{"formula": "CdAl4P4Te", "sg": "R3m, No. 160", "case": "-2% uniaxial strain along [11-20]", "xc": "HISS", "computed electronic band gap [eV]": 0.82}